Computed values

Formula  Space group  System  Method  Result
Ti2Ta2C3  C2/m  (101) surface  r2SCAN meta-GGA  WF 3.58 eV
Bi$_{24}$V$_2$O$_{41}$  P222  substitutional Na impurity at the Bi site ($\mathrm{Na_{Bi}}$)  the study of a defect (r2SCAN, against HSE06's band edges)  defect formation enthalpy at mid-gap E$_F$ under the growth conditions most favourable to the defect 0.26 eV